DFT results

We ran r²SCAN on Ca3HfO5 [P-1] and found that its calculated density is 5.24 g/cc, its energy relative to the most stable decomposition products is 44 meV atom⁻¹ and its energy of cohesion is 6.40 eV atom⁻¹.

We ran r²SCAN on As2CuLiMn2 [P4/nmm] and found that its calculated density is 5.29 g/cc, its energy relative to the most stable decomposition products is 46 meV atom⁻¹ and its energy of cohesion is 3.40 eV atom⁻¹.

We ran r²SCAN on Gd2MoO5 [C2/m] and found that its calculated density is 7.46 g/cc and its energy relative to the most stable decomposition products is 25 meV atom⁻¹.

We ran r²SCAN on Li2N5Ti2V [Cc] and found that its calculated density is 3.59 g/cc, its energy relative to the most stable decomposition products is 31 meV atom⁻¹ and its energy of cohesion is 5.46 eV atom⁻¹.

When Al2Ge [Cmcm] (without spin polarization) is calculated with r²SCAN, the calculated density is 3.79 g/cc, the energy of cohesion is 3.67 eV atom⁻¹ and the N(EF) is 0.261 per eV per atom.

When CoO6Pr3 [Cmc2_1] is calculated with r2SCAN+U, the calculated density is 6.24 g/cc and the energy relative to the most stable decomposition products is 13 meV atom⁻¹.

When vanadium(V) oxide (V2O5) [P4/nmm] is calculated with r2SCAN+U+rVV10, the calculated density is 3.44 g/cc. Experiment gives V2O5 (Pmmn) a density of 3.34 g/cm³.

When As2CCa5 [P2_1/c] is calculated with r²SCAN, the calculated density is 2.99 g/cc, the energy relative to the most stable decomposition products is 63 meV atom⁻¹ and the energy of cohesion is 3.84 eV atom⁻¹.

We ran revTPSS on BCoFe [P4/mbm] and found that its calculated density is 8.09 g/cc and its N(EF) is 0.87 per eV per atom.

We ran r²SCAN on ordered W0.5Mo1.5N3 [R3] and found that its calculated density is 8.50 g/cc, its energy relative to the most stable decomposition products is 184 meV atom⁻¹, its energy of cohesion is 5.71 eV atom⁻¹ and its N(EF) is 0.52 per eV per atom.

When Si2W5 [I4/mmm] is calculated with r²SCAN, the calculated density is 15.54 g/cc, the energy relative to the most stable decomposition products is 246 meV atom⁻¹, the energy of cohesion is 6.91 eV atom⁻¹ and the N(EF) is 0.59 per eV per atom.

When O6RuW [P-1] is calculated with r2SCAN+rVV10, the calculated density is 6.87 g/cc, the energy relative to the most stable decomposition products is 157 meV atom⁻¹, the energy of cohesion is 5.51 eV atom⁻¹ and the N(EF) is 0.18 per eV per atom.

We ran r²SCAN on CoCu3PdZn3 [R3m] and found that its calculated density is 9.09 g/cc, its energy relative to the most stable decomposition products is 73 meV atom⁻¹, its energy of cohesion is 3.25 eV atom⁻¹ and its N(EF) is 0.27 per eV per atom.

When manganic phosphate (MnPO4) [C2/c] is calculated with r2SCAN+U, the calculated density is 3.76 g/cc and the energy relative to the most stable decomposition products is -35 meV atom⁻¹. Experimentally, MnPO4 (purpurite, Pnma) has a density of 3.4 g/cm³.

When Y2MgZrSe6 [Fdd2] (no spin) is calculated with r2SCAN+rVV10, the calculated density is 4.87 g/cc and the energy of cohesion is 5.08 eV atom⁻¹.

We ran r²SCAN on Co7Pd [Fm-3m] and found that its calculated density is 9.40 g/cc, its energy relative to the most stable decomposition products is 62 meV atom⁻¹, its energy of cohesion is 4.59 eV atom⁻¹ and its N(EF) is 0.78 per eV per atom.

We ran r²SCAN on Ca2YP [Pmmn] and found that its calculated density is 2.47 g/cc, its energy relative to the most stable decomposition products is 41 meV atom⁻¹, its energy of cohesion is 3.81 eV atom⁻¹ and its N(EF) is 0.64 per eV per atom.

When Ba3P4Ru2 [I4/mmm] is calculated with r²SCAN, the calculated density is 4.79 g/cc, the energy relative to the most stable decomposition products is 303 meV atom⁻¹, the energy of cohesion is 4.43 eV atom⁻¹ and the N(EF) is 0.51 per eV per atom.

When Li2SSi3 [R3m] is calculated with r²SCAN, the calculated density is 2.02 g/cc, the energy relative to the most stable decomposition products is 140 meV atom⁻¹ and the energy of cohesion is 3.97 eV atom⁻¹.

We ran r²SCAN on manganese arsenide (MnAs) [P2_13] (without spin polarization) and found that its calculated density is 8.32 g/cc and its energy of cohesion is 2.88 eV atom⁻¹. Measurements on MnAs (P63/mmc) find a density of 6.17 g/cm³ (powder, 293 K).

We ran GGA-PBEsol on Cr3Ge3HfTi2 [Amm2] and found that its calculated density is 8.20 g/cc, its energy relative to the most stable decomposition products is 110 meV atom⁻¹ and its N(EF) is 0.71 per eV per atom.

We ran r²SCAN on LiMgN8Sc5V2 [P3m1] and found that its calculated density is 4.37 g/cc, its energy relative to the most stable decomposition products is 95 meV atom⁻¹ and its energy of cohesion is 5.84 eV atom⁻¹.

When CuNbSbSi [P2] is calculated with r2SCAN+rVV10, the calculated density is 6.85 g/cc, the energy relative to the most stable decomposition products is 83 meV atom⁻¹, the energy of cohesion is 4.95 eV atom⁻¹ and the N(EF) is 0.27 per eV per atom.

We ran r²SCAN on NbRe2Rh5 [Pmmn] and found that its calculated density is 14.27 g/cc, its energy relative to the most stable decomposition products is 18 meV atom⁻¹, its energy of cohesion is 6.47 eV atom⁻¹ and its N(EF) is 0.66 per eV per atom.

We ran r²SCAN on MnFe2CoBe8 [P-4m2] and found that its calculated density is 4.72 g/cc, its energy relative to the most stable decomposition products is 44 meV atom⁻¹, its energy of cohesion is 4.20 eV atom⁻¹ and its N(EF) is 0.36 per eV per atom.

When Be3Sb2P4 [P21/m] is calculated with r2SCAN+rVV10, the calculated density is 3.73 g/cc, the energy relative to the most stable decomposition products is 61 meV atom⁻¹ and the energy of cohesion is 3.72 eV atom⁻¹.

When Ag2BeF6 [P2/c] is calculated with r²SCAN, the calculated density is 5.06 g/cc, the energy relative to the most stable decomposition products is 77 meV atom⁻¹ and the energy of cohesion is 3.62 eV atom⁻¹.

When Hf3InN5 [Cmcm] is calculated with r²SCAN, the calculated density is 10.97 g/cc, the energy relative to the most stable decomposition products is 93 meV atom⁻¹ and the energy of cohesion is 6.43 eV atom⁻¹.

We ran r²SCAN on Cs2Ge4Mg [Imm2] and found that its calculated density is 3.35 g/cc, its energy relative to the most stable decomposition products is 78 meV atom⁻¹ and its energy of cohesion is 2.86 eV atom⁻¹.

When Nb3NiSi2 [Cmcm] is calculated with r²SCAN, the calculated density is 7.22 g/cc, the energy relative to the most stable decomposition products is 100 meV atom⁻¹, the energy of cohesion is 6.16 eV atom⁻¹ and the N(EF) is 0.59 per eV per atom.

When Ru5B2 [P63/mmc] is calculated with r²SCAN, the calculated density is 10.76 g/cc, the energy relative to the most stable decomposition products is 102 meV atom⁻¹, the energy of cohesion is 6.37 eV atom⁻¹ and the N(EF) is 0.57 per eV per atom.

We ran r²SCAN on HfMnMo2 [Cm] and found that its calculated density is 10.70 g/cc, its energy relative to the most stable decomposition products is 123 meV atom⁻¹, its energy of cohesion is 5.22 eV atom⁻¹ and its N(EF) is 0.78 per eV per atom.